Simulation summary

formula	symmetry	system	theory	remark	result
monoclinic Na2PuCl6	C2/m, #12	-	DFT (PBEsol)	-	density 3.313 g/cm³; mean distance to the nearest neighbour 2.605 Å; lattice constant a 12.03 Å; lattice constant b 7.237 Å; lattice constant c 6.716 Å; β of the conventional cell 120.5 °
tetragonal Hf5N4	I4/m, #87	-	HSE12	-	computed band gap 0.0 eV
orthorhombic ScCuSnS3	Cmc21, #36	neutral vacancy on the tin sublattice, 36-atom host supercell, chemical potentials taken from the elemental phases	r2SCAN meta-GGA	-	formation energy 1.1 eV
monoclinic Sc5GeTe5 (1 0 0) surface	C2/m, #12	slab thickness = 12.1 Å	r2SCAN+SOC	-	density of states within about 0.2 eV of the Fermi level 0.394 states/eV per atom
orthorhombic Ba2SnGe	Amm2, #38	-	HSE06 hybrid DFT	doubtful: it includes the strain energy of another functional's geometry	formation energy -0.7 eV/atom
monoclinic CdZnHg2Se3Te	Cm, #8	-	Stillinger-Weber (force field)	-	volume 28 Å³/atom
tetragonal Ce2Cu2In	P4/mbm, #127	-	r2SCAN+D3(BJ)-ATM+SOC	-	computed band gap 0.0 eV
Sc2CdSe4	I41/amd	Mn substituting for Sc, 1 in 8	HSE06 hybrid DFT	-	computed widest gap near the Fermi level 0.629 eV; computed gap between filled and empty levels 0.131 eV; net spin moment of the cell 4 μB; largest spin moment on one atom 4.276 μB
orthorhombic NbW3S2Se6	Imm2, #44	neutral vacancy on the selenium sublattice (site 1 of 3), 24-atom simulation cell	r2SCAN+D3(BJ)	-	density of states within about 0.4 eV of the Fermi level 0.184 states/eV per atom
orthorhombic YZn4Ga2	Cmmm, #65	-	PET-MAD-S 1.6 (machine-learned potential)	-	lowest optical phonon at the zone centre (negative if imaginary) -75.16 cm⁻¹
orthorhombic Ca3Rh (0 1 0) surface	Pnma, #62	slab thickness = 9.3 Å	DFT (PBEsol)	-	surface energy 0.6 J/m2
orthorhombic FeIr2Rh	Pmm2, #25	-	MACE-MPA-0 (machine-learned potential)	not the ground state	volume 14 Å³/atom
trigonal RbCdSbCl6	P312, #149	-	PET-OMat-S (machine-learned potential)	-	shear modulus (Hill average) 4.96 GPa; Young's modulus (Hill average) 13.22 GPa; elastic constant C11 26.65 GPa; elastic constant C12 15.62 GPa; elastic constant C13 8.73 GPa; elastic constant C33 12.49 GPa
W2Co	I4/mcm	(101) surface, 3.7 Å film	AM05	-	density of states within about 0.2 eV of the Fermi level 1.257 states/eV per atom
cubic Rh3Sn	Pm-3m, #221	substitutional indium on the tin site, site fraction 1/8	r2SCAN meta-GGA	-	substitution energy 0.3 eV
tetragonal NbRu2RhAl2	P4mm, #99	substitutional gold on the ruthenium site (8-fold site), site fraction 1/8	r2SCAN meta-GGA	-	density of states within about 0.4 eV of the Fermi level 0.452 states/eV per atom